Computed values

With r2SCAN+U, we obtain for LiFeGeO4 in R3 a formation energy of -1.94 eV per atom.

With r2SCAN+rVV10, we obtain for MgCN2 in R-3m a formation energy of -0.79 eV per atom. Measurements on it find a formation enthalpy of -0.661 eV/atom (298 K).

Calculations on TbFeAl4 in Pmma, #51 with DFT (r2SCAN) yield a formation energy of -0.40 eV per atom.

With DFT (r2SCAN), we obtain for ZrMo3N4 in Pm-3m, #221 a formation energy of -0.59 eV per atom.

With DFT (r2SCAN), we obtain for Fe in Fm-3m a formation energy of 0.28 eV per atom.

Calculations on geikielite (MgTiO3) in R-3 with DFT (r2SCAN) yield a formation energy of -3.24 eV per atom. In experiments on MgTiO3 (R-3), the formation enthalpy is -1571.8 kJ/mol (298 K).

Calculations on CdAlAsSe in R3m, #160 with DFT (r2SCAN) yield a formation energy of -0.68 eV per atom.

Calculations on La4Mo2O11 in P42/n with r2SCAN+U yield a formation energy of -3.17 eV per atom.

With r2SCAN+rVV10, we obtain for La2SnS5 in Pbam, #55 a formation energy of -1.82 eV per atom.

Calculations on PtAg3 in Pm-3m with DFT (r2SCAN) yield a formation energy of -0.02 eV per atom.

Calculations on scheelite-type lead molybdate with DFT (r2SCAN) yield a formation energy of -1.97 eV per atom. In the lab, it shows a formation enthalpy of -1049 kJ/mol (tetragonal).

Calculations on Mn4Co8GaSi3 in R-3m, #166 with DFT (r2SCAN) yield a formation energy of -0.43 eV per atom.

With r2SCAN+rVV10, we obtain for 2H-silicon carbide in P63mc, #186 a formation energy of -0.32 eV per atom. In experiments on SiC (phase not stated), the formation enthalpy is -0.338 eV/atom (298 K, marked uncertain).

Calculations on zinc-blende BePo in F-43m with r2SCAN+rVV10 yield a formation energy of -0.12 eV per atom.

With DFT (r2SCAN), we obtain for MgGa2Se4 in I-4 a formation energy of -0.94 eV per atom.

With DFT (r2SCAN), we obtain for CrTiO4 in P21/c a formation energy of -2.72 eV per atom.

With r2SCAN+rVV10, we obtain for zinc-blende mercury telluride a formation energy of -0.16 eV per atom. In the lab, it shows a formation enthalpy of -7.6 kcal/mol (298 K).

With r2SCAN+rVV10, we obtain for SiPN3 in Cc, #9 a formation energy of -0.87 eV per atom.

With DFT (r2SCAN), we obtain for La3RhPd in P21/c, #14 a formation energy of -0.68 eV per atom.

With r2SCAN+U, we obtain for monoclinic Mo9O26 in P2/c, #13 a formation energy of -1.92 eV per atom. Experimentally, Mo9O26 (phase not stated) has a formation enthalpy of -6585.8 kJ/mol (298 K).

Calculations on TlPt2S3 in P-3m1, #164 with DFT (r2SCAN) yield a formation energy of -0.55 eV per atom.

Calculations on cesium hexachlorogermanate in Fm-3m, #225 with r2SCAN+rVV10 yield a formation energy of -1.74 eV per atom. As measured, it has a formation enthalpy of -1451 kJ/mol (single crystal, 298 K).

Calculations on KZnSb in P63/mmc, #194 with DFT (r2SCAN) yield a formation energy of -0.52 eV per atom.

Calculations on BaYAgTe3 in Cmcm, #63 with HSE06+D3 yield a formation energy of -1.52 eV per atom.